Formula, Space group, Functional, Result, measured
CsAuAs, "Cmce, #64", hybrid DFT (HSE06), theoretical least direct gap 1.51 eV, -
CaEuSi4, P-3m1, DFT (r2SCAN), density 3.94 g/cm³; energy above competing phases 43 meV/atom; cohesive energy 4.28 eV/atom; states at Fermi level 0.27 per eV per atom, -
MnNiSb, "R-3m, #166", DFT (r2SCAN), magnetic moment 1.4 μB per atom, "MnNiSb (C1_b half-Heusler, F-43m): saturation moment per atom = 1.33 μB"
K2Zn2W3O12, "R3, #146", DFT (r2SCAN), formation energy -2.2 eV per atom, -
Ti2B5, "C2/m, #12", DFT-PBE, theoretical band gap 0.0 eV, -
ZrMn4P2, "P42/mnm, #136", DFT (r2SCAN), largest atomic moment 2.45 μB; magnetisation 0.00 T; size of the spin polarisation at Fermi level 0.0 %; lead of parallel spins over the best other order -112 meV per magnetic atom, -
U4CPO2, "C2/m, #12", DFT (r2SCAN), density 12.77 g/cm³; energy above competing phases 122 meV/atom; cohesive energy 6.50 eV/atom; states at Fermi level 0.85 per eV per atom, -
LaAuTe, "Pnma, #62", DFT (r2SCAN), density 8.75 g/cm³; cohesive energy 4.53 eV/atom, -